Simulation summary

| Formula | Symmetry | Functional | me* [m₀] |
|---|---|---|---|
| SnSi3O8 | Pmm2 | PBE | 0.33 |